DFT results

| Crystal | Case | Theory | Remark | Result |
|---|---|---|---|---|
| aqueous conversion of [AsO2(HO2)2]⁻ (distorted tetrahedral, singlet, ligand bound by 2 O, protonated at O ×2) to [As(HO2)2(OH)4]⁻ (octahedral, singlet, ligand bound by 2 O, protonated at O ×2) | balanced by liquid water; ligand, in any protonation state: peroxide | PBE0-D3(BJ)/SMD//B3LYP-D4 with no outer waters | not checked against measurements | ΔG° at 25 °C 12.1 kJ/mol |
| the aqueous cleavage of the Si-Si bond of SiH(SiH3)2-SiH3 (a cluster model of silicon) by HCl | 3 further explicit waters, etchant at 1 mol/L, its parts already together, direct path with no adduct | ωB97M-V/SMD//B3LYP-D4 | this method missed its lab check | effective activation Gibbs energy at 25 °C (maximum rise above the lowest preceding minimum, reactants included) 138.6 kJ/mol; base-10 logarithm of the per-bond Eyring rate in s⁻¹ at 25 °C and a pre-associated etchant concentration of 1 mol L⁻¹ -11.5 |
| dissociation of CCl3Br into CCl3 and Br in the gas phase | - | B2GP-PLYP-D3(BJ)//ωB97X-D3(BJ) | not checked against measurements | bond dissociation energy (BDE) at 0 K 2.19 eV |
| SiCl3N(CH3)2/NiSi(111) with mixed Ni/Si termination | - | r2SCAN+rVV10//rev-vdW-DF2 | the same calculation in rev-vdW-DF2 missed its lab check | adsorption energy E_ads (negative = bound) -0.87 eV; formation energy relative to CH4(g), NH3(g), SiH4(g), HCl(g) and H2(g) -1.87 eV |